Within ωB97M-V/SMD//B3LYP-D4, Si–Ge bond oxidation in Si(SiH<sub>3</sub>)<sub>2</sub>(OH)-GeH<sub>3</sub> (SiGe model cluster) by aqueous HO<sub>2</sub>⁻ (with 3 extra water molecules treated explicitly, 1 mol L⁻¹ etchant, oxidation via a multistep mechanism) (remark: this method missed its lab check; in ωB97M-V/SMD it lies below a neighboring minimum, so is no barrier from that side) is found to have a ΔG‡(TS1) vs. separated reactants (Si–O formation, 25 °C) of 18.5 kJ mol⁻¹.

A substitutional nickel atom in C (space group Fd-3m) (μ<sub>i</sub> = μ<sub>i</sub>(pure element) for every species) was studied in DFT-HSE06 (remark: a hybrid suits this metal reservoir poorly; not checked against measurements), where its formation energy at the VBM for charge state -2 equals 15.12 eV.

An In atom (bonded to 5 O at 2.03 to 2.42 Å) in amorphous InGaZnO4 (cooled at 270 K/ps) (defect-free, quenched sample 3) was studied in HSE06 on r²SCAN geometries (remark: such values missed their lab check, which had only other elements; a learned potential made the glass), where its nuclear quadrupole interaction constant C_Q(¹¹⁵In) equals 247 MHz.

Within rev-vdW-DF2, the transition state for diffusion of H into the Ru(10-10) surface (1.4 H atoms/nm², between its most stable site up to 2.15 Å deep and that 2.15 to 4.3 Å deep) is found to have a z(H) − z(top atoms of clean surface) of -2.40 Å, a nearest H–Ru separation of 1.67 Å and a Bader charge on H of -0.19 e.

Within ωB97X-D3(BJ), the gas-phase ligand exchange Al(CH3CH(CH3)O)(CH3)2 + BH3 → AlH(CH3CH(CH3)O)(CH3) + BH2CH3 is found to have a d(Al-C) for the reacting bond of reactant 1 of 1.95 Å, a MBO of the reacting Al–C bond in reactant 1 of 1.08, a Hirshfeld charge of Al in the first reactant of 0.61 e, a length of the boron–hydrogen bond that reacts in the second reactant of 1.20 Å, a second-reactant Mayer bond order for the B–H bond that undergoes reaction of 0.98 and a Hirshfeld atomic charge q(B) in the second reactant of 0.18 e.

gaseous Ru(acnac)2 (acnac: 4-methylamino-3-penten-2-onato) was studied in PBE0-D3(BJ), where its singlet energy relative to the triplet equals 34.1 kJ mol⁻¹.

The reaction Hf(NMe2)4 → HfC8H24N4(H2)* (in which the surface's O-H bond parts, with what it took from the surface in brackets; Hf(NMe2)4 = tetrakis(dimethylamido)hafnium) at a full inhibitor layer of (dimethylamino)trimethylsilane (bound by SiMe3(NMe2) + H* → SiC3H9* + C2H7N; 2.7 per nm²) on model native oxide of W: a-WO<sub>3</sub>, 4.1 OH nm⁻² (1.46 nm² supercell, gas pressure 10 Pa) was studied in transition-state theory on HSE06-D3(BJ)//r²SCAN+rVV10 (remark: not checked against measurements; a higher saddle may lie on the way; from a constrained structure, not a true saddle; one patch of a glass that a learned potential made; with estimated vibrations), where its log10 of the surface reaction rate constant relative to the adsorbed state, k in s⁻¹, T = 250 °C equals -21.2.

the aqueous Si-N bond-breaking etch reaction between two HF molecules and the Si(NH<sub>2</sub>)<sub>2</sub>(OH)-NHSiH<sub>3</sub> cluster model of SiN_x (extra explicit H2O: 3, etchant: 1 mol/L, preassociated, mechanism: associative) was studied in PBE0-D3(BJ)/SMD//B3LYP-D4 (remark: this method missed its lab check), where its G<sub>rel</sub> of the 3rd intermediate (adduct, T = 25 °C, zero at isolated reactants) equals -95.1 kJ mol⁻¹, its free energy of the adduct INT4 relative to the isolated reactants at 25 °C equals -60.0 kJ mol⁻¹, its free energy of the fifth transition state (hydrogen transfer) with respect to the isolated reactants at 25 °C equals -56.0 kJ mol⁻¹, its Gibbs free energy at 25 °C of adduct intermediate Int5 referenced to the infinitely separated reactants equals -56.8 kJ mol⁻¹, its relative free energy of TS6 (Si-N scission, 25 °C, isolated reactants = 0) equals -45.6 kJ mol⁻¹ and its relative Gibbs energy of the post-reaction complex (25 °C, separated reactants as zero) equals -120.0 kJ mol⁻¹.

Within rev-vdW-DF2//r²SCAN+rVV10, the reaction AlMe3 → C3H8Al* + H* (by C-H scission; AlMe3 = trimethylaluminium) on bare Mo(110) (1.12 nm² cell) (remark: r2SCAN+rVV10 missed its lab check on barriers; a lower path may exist; a lower, reacted state exists) is found to have a barrier height measured from the adsorbed state of 0.49 eV.

Within RPBE//rev-vdW-DF2, the reaction CH3C(CH2)NC(CH3)NC(CH3)CH3* → CH3C(CH2)NC(CH3)NC(CH2)CH3* + H* on Ni-terminated δ-Ni2Si(100) (axes b < a < c) is found to have an activation energy from the adsorbed reactant of 0.51 eV and a transition-state level on the energy profile, with the gas-phase reactant as zero of -0.22 eV.

Within HSE06 ΔSCF on r²SCAN+rVV10 geometries, a Si atom (in Cl3Si; bonded to 3 Cl, and to 2 O of the surface) of the adsorbed product of the step O-H* + SiCl4 → O-SiCl3* + HCl on (-111)-oriented monoclinic HfO<sub>2</sub> after surface hydroxylation (2.3 × 10¹⁴ terminal and 2.3 × 10¹⁴ bridging OH groups/cm²) (adsorption density 0.76 nm⁻²) (remark: its lab check passed, but had no case like this; the product may have lower forms) is found to have a Si 2p3/2 core-electron binding energy (CEBE) from the adsorbate-free substrate's vacuum level on a scale anchored to one measured line of 107.79 eV.

Within DFT-PBEsol, a TiO<sub>2</sub>/HfO<sub>2</sub> superlattice (rutile phase, (100) stacking) (5 and 1 cation planes in turn, stress-free, space group P2, the ideal rutile cell's axes, single domain at 0 K and fixed strain) (remark: the same calculation in r2SCAN+rVV10 missed its lab check; the rutile cell can't hold a distortion that may lower it; functionals disagree on whether it's polar; the cell is polar, so this may be a frozen ferroelectric's response; undoped rutile TiO2 comes out much too soft) is found to have a mean static relative permittivity of 110, a zero-frequency relative permittivity along the layer normal of 90.5, an ε<sub>s</sub> along a of 90.5, a b-axis static dielectric constant of 109 and a c-axis static κ of 129.

Within rev-vdW-DF2, NO/NiSi(010), clean surface, Pnma setting (b shortest) (molecularly adsorbed at 0.89 per nm²) (remark: not checked against measurements; the thin slab distorts; the surface is metastable, as it has a lower form; at best metastable, as a reacted form is lower in r2SCAN+rVV10) is found to have an adsorbate binding energy E<sub>b</sub> (more negative = stronger binding) of -2.58 eV.

A Zr atom (in Cl2Zr; bonded to 2 Cl, and to 3 Si of the surface) of reacted ZrCl4 (split into Cl2Zr (on Si) and 2 × Cl (on Si)) on bare Si(100) in the p(2×2) buckled-dimer reconstruction (adsorption density 0.85 nm⁻²) was studied in PBEsol ΔSCF on r²SCAN+rVV10 geometries (remark: not checked against measurements; other products may be lower; less sure, as electrons probably drifted into a level that the hole pulls down; less sure for a transition metal in a compound), where its Zr 3d5/2 CLS relative to Zr coordinated to 4 Cl in an isolated ZrCl<sub>4</sub> molecule equals -3.57 eV.

Within transition-state theory on HSE06-D3(BJ)//r²SCAN+rVV10, the reaction MoCl5 → MoCl4* + Cl* at a full inhibitor layer of 3-hexyne (bound by hexyne + H* → C6H11*; 2.7 per nm²) on amorphous TiO2 with 4.1 OH per nm² (1.46 nm² cell, gas at 10 Pa) (remark: not checked against measurements; from a constrained structure, not a true saddle; its electronic state is in doubt; one patch of a glass that a learned potential made; with estimated vibrations) is found to have a log10 of the surface reaction rate constant relative to the adsorbed state, k in s⁻¹, T = 400 °C of 3.7.

Within DFT-HSE06, substitutional Al_N in the TiN(001)-electrode/a-Al<sub>2</sub>O<sub>3</sub>/TiN(001)-electrode stack (N = 8.6×10¹³ cm⁻², 1.8 Å from the electrode's outermost plane at interface 1, site with 1 Al and 5 Ti bonds) (remark: one site in one model; the defect moves or rebonds away from this site) is found to have a net Bader charge of the Al atom of 1.27 e.

Within r²SCAN-D4//ωB97X-D3(BJ), the gas-phase dissociative ionization e⁻ + IrCp(N2) → IrCp + N2⁺ + 2 e⁻ (remark: not checked against measurements) is found to have a thermochemical onset at 0 K of 17.41 eV.

The reaction MoCl5 → MoCl4* + Cl* at a full inhibitor layer of benzotriazole (bound by benzotriazole → C6H4N3* + ½ H2; 5.0 per nm²), less one molecule per cell, on clean TiN (100) facet (1.78 nm² supercell, gas pressure 10 Pa) was studied in transition-state theory on r²SCAN+rVV10 (remark: not checked against measurements; from a constrained structure, not a true saddle; its electronic state is in doubt; the adsorbed precursor is ionized, so this holds only at about one per cell; the rate leaves out the wait in a deeper state, so may be far too fast; the top may be a constrained point on the way into the layer; with estimated vibrations), where its log10 of the forward prefactor in s⁻¹ at 400 °C, with the adsorbed state as the initial state equals 12.2 and its log10 of the surface reaction rate constant relative to the adsorbed state, k in s⁻¹, T = 400 °C equals 1.9.

the gas-phase dissociation RuMeCl2⁺ → RuCl2 + CH3⁺ was studied in ωB97M-V//ωB97X-D3(BJ) (remark: not checked against measurements; a ground state's spin is unsure), where its 0 K dissociation energy equals 2.36 eV.

Bismuth replacing copper at the pure edge (1/2)⟨110⟩ dislocation in Cu (space group Fm-3m) (1/2⟨110⟩(111) slip system, dislocation line along ⟨112⟩, one defect every 8.7 Å along the dislocation) was studied in DFT-PBEsol (remark: the same calculation in r2SCAN missed its lab check), where its binding energy to the dislocation (positive = attractive) equals 0.75 eV.

Within ωB97M-V/SMD//B3LYP-D4 with no outer waters, the [Pb(NH<sub>3</sub>)<sub>2</sub>(H<sub>2</sub>O)<sub>2</sub>]2+ cation in aqueous media (distorted seesaw, singlet) is found to have a Wiberg index of the lead–ammine bond of 0.41 and a Pb–OH2 Wiberg bond index of 0.21.

Within r²SCAN+rVV10, one HCl molecule in a-SiC:H with 42 at.% H (modeled as Si<sub>40</sub>C<sub>44</sub>H<sub>60</sub>) (in the ring of 9 Si and 9 C atoms forming one cell's bottleneck, centred 1.59 Å from the nearest atom of the undisturbed network, closest approach 1.17 Å (H to H)) (remark: the glass is a bond-switching model; for the intact gas, which may also react with the glass; a lower path may be missing) is found to have a site-to-site jump distance across the barrier of 6.0 Å, a largest net atomic displacement in the glass network on barrier crossing of 0.5 Å, a ΔE‡ for that one hop from the shallower to the deeper site (coarser settings) of 2.24 eV and an energy barrier for that single jump from its lower-energy side at coarser settings of 2.87 eV.

the gas-phase bond fission of TeHCl yielding TeH + Cl was studied in PBE0-D3(BJ)//ωB97X-D3(BJ) (remark: not checked against measurements), where its bond dissociation energy D_0 equals 2.51 eV.

Within rev-vdW-DF2//r²SCAN+rVV10, the etch step (*N)2(*NH)Si(OH) + HF(g) → (*N)2SiF(OH)···*NH2 (HF adding across the Si-N back bond (to *NH), with a neighbouring group of the surface as the proton's relay) on (0001)-oriented β-Si<sub>3</sub>N<sub>4</sub> covered by OH and NH species at respective areal densities of 6.0 and 6.0 per nm² (cell area 1.50 nm²) (remark: r2SCAN+rVV10 missed its lab check on barriers; the surface is metastable, as it has a lower form) is found to have a barrier height ΔE‡ above the adsorbed pre-reaction complex of 1.04 eV, a barrier height relative to the separated reactants of 0.53 eV and a reverse activation barrier of 0.14 eV.

Within r²SCAN on r²SCAN+rVV10 geometries, an O atom (in C7H9O2Si; bonded to H and Si; accepting an H bond from O, donating an H bond to O) of the adsorbed product of the step O-SiPh(OMe)2* + H2O → O-SiPh(OH)(OMe)* + MeOH (earlier: SiPh(OMe)3 binds at O-H and loses OMe as MeOH) on OH-terminated α-cristobalite SiO<sub>2</sub>(101) bearing 4.9 single Si–OH groups per square nanometer (adsorption density 0.61 nm⁻²) (remark: the product may have lower forms) is found to have an O Bader charge (ground state) of -1.47 e, an O Bader charge (core-hole state, incl. hole charge) of -1.03 e and an increase in the adsorbate's Bader electron population with the core hole (an overestimate of the charge transfer) of 0.13.

an antiparallel bilayer of boron phosphide on WS2 with its upper layer shifted 1/6 of the cell's long diagonal from AbA Ac stacking (sites lettered from the bottom, anions in capitals, strained to a common lattice, AbA Ba is at 1/3) was studied in r²SCAN+rVV10 (remark: not checked against measurements), where its energy relative to AbA Ba stacking equals 11.69 meV per unit cell, its vertical distance between the nearest atomic planes of adjacent layers equals 3.658 Å and its ΔV (top vacuum − bottom vacuum) equals 82.9 mV.

Within HSE06 on r²SCAN geometries, a Ga atom (bonded to 4 O; 3.60 Å from the defect) at interstitial H (charge +1; as a hydroxyl; nearest metals Ga at 2.3 Å, Ga at 2.4 Å, Ga at 2.5 Å, Ga at 2.5 Å and Ga at 3.1 Å) in amorphous Ga-Zn oxide (Ga:Zn = 5:1) (remark: such values missed their lab check; a learned potential made the glass) is found to have a NQCC C_Q for Ga-71 of -14.7 MHz.

P at the Σ5 [001] symmetric tilt grain boundary with (210) boundary plane in fcc Ir (taking the place of iridium atoms, 1.21 solute atoms per square nanometre) was studied in DFT-r2SCAN, where its min. P-Ir interatomic distance, d<sub>min</sub> equals 2.30 Å, its Bader charge of the P solute equals 0.21 e and its segregation-induced normal expansion of the grain boundary, relative to the undecorated boundary equals -0.06 Å.

A Zn atom (bonded to 5 O; 3.89 Å from the defect) at an O vacancy holding two H (charge +2; as one H on metal and a hydroxyl; the missing O was bonded to 2 In and 1 Ga; nearest metals Ga at 1.7 Å, In at 2.1 Å, Zn at 3.2 Å, In at 3.3 Å and Zn at 3.4 Å) in amorphous In-Ga-Zn oxide (In:Ga:Zn = 5:1:6) was studied in DFT-r2SCAN (remark: such values missed their lab check; a learned potential made the glass), where its C_Q (e²qQ/h) of ⁶⁷Zn equals 15.6 MHz and its quadrupolar asymmetry equals 0.48.

the aqueous cleavage of the Si-Ge bond of SiHF2-GeH3 (a cluster model of SiGe) by water (3 further explicit waters, in pure water, an alternative to the lowest path found, associative path) was studied in DLPNO-CCSD(T)/CBS//B3LYP-D4 plus ωB97M-V/SMD solvation (remark: this method missed its lab check; ωB97M-V's barriers for Ge and SiGe are far above those from measured etch rates), where its ΔG‡ at 25 °C (maximum rise in G from the reactants or any prior minimum) equals 79.1 kJ mol⁻¹.

Within r²SCAN ΔSCF, a tin–vacancy defect pair (Sn<sub>Ga</sub>–V<sub>Ga</sub>) in wurtzite GaN (space group P6<sub>3</sub>mc) (charge -2, atom: N with 3 Ga at 1.84 to 1.85 Å, 2.1 Å from the defect) (remark: such values missed their lab check) is found to have a N 1s core-level shift relative to the perfect crystal of -2.23 eV, an initial-state N 1s binding-energy shift with respect to the pristine crystal of -2.28 eV and a final-state term of the N 1s CLS (referenced to the defect-free bulk) of 0.05 eV.

Bi on O's site in free-standing monolayer BiOCl was studied in r²SCAN+rVV10 + SOC (remark: such values missed their lab check), where its (-/2-) charge transition level above the VBM equals 3.19 eV, its (-/2-) charge transition level below the CBM equals -0.34 eV and its vacuum-referenced (-1/-2) charge transition level equals -4.55 eV.